Simulation summary

* LiScS2 (#141): HSE06 calculated E_gap 2.29 eV